Compound & Space group & Functional & Total magnetic moment per atom [Bohr magnetons per atom] \\
\hline
Mn$_4$TiO$_8$ & C2/m, No. 12 & r2SCAN+U & 0.00 \\
Y2Tc2O7 & Fd-3m & r2SCAN & 0.00 \\